{"formula": "pristine MgO(100)", "case": "surface Mg atom (bonded to 5 O, and to F of the adsorbate; 2.2 Å below the adsorbate-free surface's top heavy atom; one of 2 alike) beside reacted hexafluorobutadiene (split into C4F5 (on Mg and O) and F (on Mg)), θ = 0.71 nm⁻²", "xc": "PBEsol ΔSCF on r²SCAN+rVV10 geometries", "remark": "its lab check passed, but had no case like this; other products may be lower", "Mg 2p3/2 binding energy shift relative to the substrate peak [eV]": 0.37}